* B for Si in plane 3 (site 1, with 4 Si as neighbours) at a contact of amorphous Ti0.50Si0.50 on Si, sample 26: a tunnelling model on r2SCAN (our DFT code, on VASP's structure) common logarithm of the specific contact resistance ρ$_{c}$ in Ω·cm² -8.98
* a-Ti$_{0.33}$Si$_{0.67}$/Si (contact sample 2, dopant: In_Si, plane 2, site 1, NN: 4 Si): a tunnelling model on r2SCAN (VASP, relaxed) common logarithm of the specific contact resistance ρ$_{c}$ in Ω·cm² -9.11